{"compound": "Sr2HfTiO6", "space_group": "P4/mmm", "system": "+3% biaxial strain parallel to (001)", "method": "GGA-PBEsol", "(001) out-of-plane strain [%]": -1.337}
{"compound": "CoSbO3", "space_group": "P4mm", "system": "+1.6% biaxial strain parallel to (001)", "method": "rev-vdW-DF2", "(001) out-of-plane strain [%]": -1.493}
{"compound": "Sr3ZrHf2O9", "space_group": "P4/mmm", "system": "+3% biaxial strain in the (001) plane", "method": "GGA-PBEsol", "(001) out-of-plane strain [%]": -1.141}
{"compound": "LaMn2Si2", "space_group": "I4/mmm", "system": "-1.5% biaxial strain in the (001) plane", "method": "GGA-PBEsol", "(001) out-of-plane strain [%]": 1.678}
{"compound": "NbAs", "space_group": "I41md", "system": "+2.4% biaxial strain in the (001) plane", "method": "GGA-PBEsol", "(001) out-of-plane strain [%]": -2.180}
{"compound": "ordered Ta2.5Nb2.5Si3", "space_group": "I-4", "system": "+0.8% biaxial strain parallel to (001)", "method": "GGA-PBE", "(001) out-of-plane strain [%]": -0.578}
{"compound": "Y2BiO2", "space_group": "I4/mmm", "system": "+0.75% biaxial strain parallel to (001)", "method": "GGA-PBEsol", "(001) out-of-plane strain [%]": -0.479}
{"compound": "ErNbO4", "space_group": "I-4m2", "system": "+4.5% biaxial strain in the (001) plane", "method": "GGA-PBEsol", "(001) out-of-plane strain [%]": -4.802}
{"compound": "aluminum thiophosphate (AlPS4)", "space_group": "P-42c", "system": "+1% biaxial strain parallel to (001)", "method": "PBE+D3(BJ)", "(001) out-of-plane strain [%]": -1.411}
{"compound": "RbCuMnS2", "space_group": "I-4m2", "system": "-4.5% biaxial strain in the (001) plane", "method": "GGA-PBE", "(001) out-of-plane strain [%]": 3.355}
{"compound": "CoNi2Cu", "space_group": "P4mm", "system": "-2% biaxial strain parallel to (001)", "method": "GGA-PBE", "(001) out-of-plane strain [%]": 2.373}
{"compound": "SrSbSe2F", "space_group": "P4/nmm", "system": "-1.2% biaxial strain parallel to (001)", "method": "PBE+D3(BJ)", "(001) out-of-plane strain [%]": 1.053}